Simulation summary

monoclinic MgTi₂P₂Cl₂ in No. 8 by PET-OMat-S (machine-learned potential) => lowest optical phonon at the zone centre (negative if imaginary) 89.41 cm⁻¹